First-principles data

Formula	Space group	System	Functional	Remark	Result
cubic InAl3As4	P-43m	Ru atom occupying an In lattice site, chemically ordered alloy	G₀W₀@r²SCAN + r²SCAN relaxation energies	less sure for a partly filled d or f shell; not converged with the cell's size; not checked against measurements	(+/0) thermodynamic transition level above the valence band edge 1.03 eV
reaction Ni(acac)* → Ni(CH3C(O)CHC(CH2)O)* + H* on Al-terminated NiAl(100)	-	acac: acetylacetonate	r²SCAN+rVV10//rev-vdW-DF2	this method puts whole depositions too far uphill	surface reaction energy ΔE, each adsorbate in its own cell -0.94 eV
TaB2	P6/mmm	Fe on Ta's site	optB86b-vdW on r²SCAN geometries	-	local magnetic moment on Fe 0 μ_B
α-cristobalite SiO2(101) surface with 4.9 single silanol groups per nm²	-	band of the Si-O stretch of OH bonded to Si (mixed with the bend of OH bonded to Si; motion of the slab's own bonds; 6 modes per cell) at the reacting site before the step O-H* + SiMe3(OEt) → O-SiMe2(OEt)* + CH4, simulation cell of 1.6 nm²	r²SCAN+rVV10	such values missed their lab check in r2SCAN+rVV10	harmonic band position averaged over modes with intensities as weights 916 cm^-1; harmonic frequency with H replaced by D 879 cm^-1